Calculated properties

r2SCAN+rVV10 gives one NH3 molecule in amorphous SiOₓ with x = 1.5 (modelled as Si44O66) (at one cell's lowest site, centred 2.2 Å from the nearest atom of the undisturbed glass, closest contact N to Si 1.96 Å, at rest) (remark: the glass is a bond-switching model) a q_Bader(molecule) of 0.06 e, a maximum intramolecular bond distance of 1.023 Å, a maximum host-atom displacement of 0.35 Å and an energy cost of deforming the glass of 1.28 eV.
r2SCAN+rVV10 gives one Cl2 molecule in methylated silica glass (SiCOH) with equal numbers of methyl groups and Si atoms (simulation cell Si22C22O33H66) (at one cell's lowest site, centred 2.2 Å from the nearest atom of the undisturbed glass, closest contact Cl to O 2.58 Å, at rest) (remark: the glass is a bond-switching model; for the intact gas, which may also react with the glass) a q_Bader(molecule) of -0.06 e, an intramolecular bond length of 2.004 Å, a maximum host-atom displacement of 1.81 Å and an energy cost of deforming the glass of 0.15 eV.
r2SCAN+rVV10 gives one H2O molecule in amorphous-phase GeSe (at one cell's bottleneck, centred 1.66 Å from the nearest atom of the undisturbed glass, closest contact H to Se 2.19 Å, at the transition state) (remark: a learned potential made the glass; a lower path may be missing) a q_Bader(molecule) of -0.06 e, a maximum intramolecular bond distance of 0.980 Å, a maximum host-atom displacement of 1.35 Å and an energy cost of deforming the glass of 0.98 eV.
r2SCAN+rVV10 predicts that one N2 molecule in amorphous-phase Hf2Si2O5N2 (at one cell's bottleneck, centred 1.81 Å from the nearest atom of the undisturbed glass, closest contact N to Hf 2.11 Å, at the transition state) (remark: a learned potential made the glass; bonds of the glass change; for the intact gas, which may also react with the glass) has a q_Bader(molecule) of -0.27 e, an intramolecular bond length of 1.116 Å, a maximum host-atom displacement of 1.40 Å, an energy cost of deforming the glass of 2.51 eV and a residual deformation energy of the host after guest removal of 0.31 eV.
r2SCAN+rVV10 gives one N2 molecule in amorphous HfAl2O5 (at one cell's bottleneck, centred 1.89 Å from the nearest atom of the undisturbed glass, closest contact N to O 2.03 Å, at the transition state) (remark: a learned potential made the glass; for the intact gas, which may also react with the glass; the gas reacts beyond the saddle; the gas is partly an ion, which semilocal DFT favours; a lower path may be missing) a q_Bader(molecule) of -0.33 e, an intramolecular bond length of 1.134 Å, a maximum host-atom displacement of 0.48 Å and an energy cost of deforming the glass of 1.84 eV.
r2SCAN+rVV10 gives one N2 molecule in amorphous-phase La2Si2O7 (at one cell's bottleneck, centred 1.9 Å from the nearest atom of the undisturbed glass, closest contact N to O 2.39 Å, at the transition state) (remark: a learned potential made the glass; bonds of the glass change; what the saddle joins is unconfirmed; a lower path may be missing; the top is approximate, as no saddle converged) a q_Bader(molecule) of -0.15 e, an intramolecular bond length of 1.123 Å, a maximum host-atom displacement of 0.88 Å, an energy cost of deforming the glass of 0.86 eV and a residual deformation energy of the host after guest removal of 0.03 eV.
r2SCAN+rVV10 gives one CO molecule in amorphous-phase GeS2 (at one cell's lowest site, centred 3.04 Å from the nearest atom of the undisturbed glass, closest contact O to S 3.13 Å, at rest) (remark: a learned potential made the glass) a q_Bader(molecule) of -0.06 e, an intramolecular bond length of 1.138 Å, a maximum host-atom displacement of 0.37 Å and an energy cost of deforming the glass of 0.06 eV.
r2SCAN+rVV10 gives one H2O molecule in amorphous-phase GeSe2 (at one cell's lowest site, centred 3.13 Å from the nearest atom of the undisturbed glass, closest contact H to Se 2.61 Å, at rest) (remark: a learned potential made the glass) a q_Bader(molecule) of -0.02 e, a maximum intramolecular bond distance of 0.972 Å, a maximum host-atom displacement of 0.23 Å and an energy cost of deforming the glass of 0.04 eV.
r2SCAN+rVV10 gives one H2O molecule in amorphous MgSiO3 (at one cell's bottleneck, in a ring of 1 Mg, 5 Si and 6 O atoms, centred 1.23 Å from the nearest atom of the undisturbed glass, closest contact H to O 1.51 Å, at the transition state) (remark: a learned potential made the glass; bonds of the glass change; for the intact gas, which may also react with the glass; one of the path's saddles is unconfirmed, so the barrier may be too low; a lower path may be missing) a q_Bader(molecule) of -0.05 e, a maximum intramolecular bond distance of 1.015 Å, a maximum host-atom displacement of 1.16 Å and an energy cost of deforming the glass of 2.15 eV.
r2SCAN+rVV10 gives one CO molecule in amorphous-phase TiSi2O6 (at one cell's lowest site, centred 3.06 Å from the nearest atom of the undisturbed glass, closest contact C to O 2.88 Å, at rest) (remark: a learned potential made the glass) a q_Bader(molecule) of -0.02 e, an intramolecular bond length of 1.138 Å, a maximum host-atom displacement of 0.06 Å and an energy cost of deforming the glass of 0.01 eV.
r2SCAN+rVV10 gives one N2 molecule in amorphous Nb2O5 (at one cell's bottleneck, in a ring of 6 Nb and 6 O atoms, centred 2.14 Å from the nearest atom of the undisturbed glass, closest contact N to O 2.55 Å, at the transition state) (remark: a learned potential made the glass; bonds of the glass change) a q_Bader(molecule) of -0.03 e, an intramolecular bond length of 1.114 Å, a maximum host-atom displacement of 0.76 Å and an energy cost of deforming the glass of 0.28 eV.
r2SCAN+rVV10 gives one N2 molecule in amorphous-phase SnO2 (at one cell's bottleneck, in a ring of 6 Sn and 6 O atoms, centred 1.28 Å from the nearest atom of the undisturbed glass, closest contact N to O 2.17 Å, at the transition state) (remark: a learned potential made the glass; bonds of the glass change; for the intact gas, which may also react with the glass; a lower path may be missing) a q_Bader(molecule) of -0.15 e, an intramolecular bond length of 1.121 Å, a maximum host-atom displacement of 1.34 Å and an energy cost of deforming the glass of 2.95 eV.
r2SCAN+rVV10 gives one CO2 molecule in Si30B8O72 glass (a borosilicate with cation ratio B:Si = 4:15) (at one cell's lowest site, centred 2.67 Å from the nearest atom of the undisturbed glass, closest contact O to B 2.75 Å, at rest) (remark: the glass is a bond-switching model; a lower site may be missing) a q_Bader(molecule) of -0.01 e, a maximum intramolecular bond distance of 1.169 Å, a maximum host-atom displacement of 0.24 Å and an energy cost of deforming the glass of 0.04 eV.